monoclinic Ag2Sn [No. 12] / mBEEF / density of states within about 0.4 eV of the Fermi energy: 0.317 states/eV per atom
ZrPd14In [P4/mmm], neutral Pd vacancy (site 2 of 5), 32-atom cell / TM / density of states within about 0.4 eV of the Fermi energy: 1.042 states/eV per atom
monoclinic SiC [No. 8], B_C (site 3 of 7), x_B = 14.3% / r²SCAN / density of states within about 0.4 eV of the Fermi energy: 0.126 states/eV per atom
tetragonal MgSc2Zr [No. 123], W_Zr, 1 of 8 replaced / HSE / density of states within about 0.4 eV of the Fermi energy: 0.738 states/eV per atom
monoclinic AgCuAu2Sn2 [No. 12] / r²SCAN / density of states within about 0.4 eV of the Fermi energy: 0.306 states/eV per atom
cubic SnCoGe [No. 216] / GGA-PBEsol / density of states within about 0.4 eV of the Fermi energy: 0.590 states/eV per atom
Cr2AlC MAX phase, Si_Cr, 1 of 16 replaced / GGA-PBEsol (remark: doubtful) / density of states within about 0.4 eV of the Fermi energy: 0.766 states/eV per atom / spin polarization near the Fermi level: 10.65 % / total spin magnetic moment of the cell: 4.826 μ_B / maximum local spin moment: 0.723 μ_B
trigonal HfMoAs [No. 157], neutral H_i, cell size N_atoms = 27 / HSE / density of states within about 0.4 eV of the Fermi energy: 0.239 states/eV per atom
cubic ZrTiMnRu [No. 216] / GGA-PBEsol / density of states within about 0.4 eV of the Fermi energy: 0.814 states/eV per atom / spin polarization near the Fermi level: -19.22 % / maximum local spin moment: 0.385 μ_B / magnetocrystalline anisotropy energy (positive for an easy axis): 0.000 meV per atom / K_MCA (> 0 for an easy axis): 0.000 MJ/m³ / orbital part of the moment on the most strongly magnetic element: 0.010 μ_B
monoclinic Ni6CuAgSnPb11 [No. 6] / r²SCAN / density of states within about 0.4 eV of the Fermi energy: 0.488 states/eV per atom / enthalpy of mixing ΔH_mix from the Pm end members Ni6Cu2SnPb11 and Ni6Ag2SnPb11: 3.042 meV per atom
TiMoGe4 [C2/m], neutral Ge vacancy (next to 5 Ge, 3 Mo and 2 Ti), 36-atom cell / HSE / density of states within about 0.4 eV of the Fermi energy: 0.352 states/eV per atom
AuAgSb [F-43m] / LDA / density of states within about 0.4 eV of the Fermi energy: 0.331 states/eV per atom